Calculated properties

Task: estimate the r²SCAN result for wurtzite-structure GaN containing 4.17 at.% magnesium and 4.17 at.% silicon relative to total cations (stress-free, one quasi-random Ga44Mg2Si2N48 cell, single domain) (remark: not checked against measurements).
Answer: e33 0.75 C/m2, e31 -0.41 C/m2, e15 -0.29 C/m2 and substrate-clamped piezoelectric coefficient (e31,f) -0.60 C/m2

Q: What does DD-PBE0 on HSE06 geometries give for boron on the silicon site in alpha-quartz silica (P3_221) (charge +1, spin 1, about C2 symmetry) (remark: a lower, rearranged state exists; HSE06, which gave the structure, may spread the hole too far)?
A: The spin population summed over all B atoms is -0.04 electrons, the spin population summed over all O atoms is 2.06 electrons and the spin population summed over all Si atoms is -0.01 electrons.